First-principles data

At the harmonic transition-state theory on rev-vdW-DF2 level, cyclo[CH$_{2}$CH$_{2}$CHCHCH]* → CpH* + H* on Mo(321) (remark: this method missed its lab check on barriers) shows a 200 °C forward rate constant, log10(k/s⁻¹) of 10.5, a 300 °C forward rate constant, log10(k/s⁻¹) of 10.9, a 400 °C forward rate constant, log10(k/s⁻¹) of 11.1 and a log10(k$_{rev}$/s⁻¹) at 300 °C, per site at unit coverages of 5.8.

According to harmonic transition-state theory on rev-vdW-DF2, the surface reaction cyclo[C(CH$_{2}$CH$_{2}$)CH(O)CHCHCHCH](ads) → cyclo[C(CHCH$_{2}$)CH(O)CHCHCHCH](ads) + H(ads) on Ru(10-15) (remark: this method missed its lab check on barriers) has a 200 °C forward rate constant, log10(k/s⁻¹) of 11.1, a 300 °C forward rate constant, log10(k/s⁻¹) of 11.4, a 400 °C forward rate constant, log10(k/s⁻¹) of 11.7 and a log10(k$_{rev}$/s⁻¹) at 300 °C, per site at unit coverages of 4.7.

At the harmonic transition-state theory on rev-vdW-DF2 level, the reaction Rh(C2H4)2(Cp)* + O* → Rh(C2H4)2* + cyclo[CH(O)CHCHCHCH]* on Rh(111) (remark: this method missed its lab check on barriers; the barrier may be too low, as DFT didn't follow the whole path; a lower minimum lies just before the saddle; only an estimate, as no saddle converged) shows a common logarithm of the rate constant of the forward reaction in s⁻¹ per site, at 200 °C and unit coverages of 8.4, a common logarithm of the rate constant of the forward reaction in s⁻¹ per site, at 300 °C and unit coverages of 9.2 and a common logarithm of the rate constant of the forward reaction in s⁻¹ per site, at 400 °C and unit coverages of 9.8.

According to harmonic transition-state theory on RPBE//rev-vdW-DF2, the elementary step CH$_{3}$OH* + F* ⟶ CH$_{3}$O* + HF* on F-precovered Ir(111) at 11.6 F per nm² (1.03 nm² surface supercell) (remark: only an estimate, as no saddle converged; may be too fast, as any rise to the separated fragments isn't counted) has a common logarithm of the rate constant of the forward reaction in s⁻¹ per site, at 200 °C and unit coverages of 7.9, a common logarithm of the rate constant of the forward reaction in s⁻¹ per site, at 300 °C and unit coverages of 8.8 and a common logarithm of the rate constant of the forward reaction in s⁻¹ per site, at 400 °C and unit coverages of 9.5.